Formula & Space group & Case & Functional & Remark & Result \\
\hline
Sr2TiPbO6 & I4/m & - & GGA-PBEsol & doubtful & hole eff. mass (directional harmonic avg.) 2.322 m_0 \\
NaLiTaNbO6 & C2 & -1% biaxial strain in the (100) plane & GGA-PBE & - & hole eff. mass (directional harmonic avg.) 2.012 m_0; strain energy E$_{s}$ 1.482 meV/atom; average in-plane stress (σ$_{xx}$ + σ$_{yy}$)/2 (tensile > 0) -1.463 GPa \\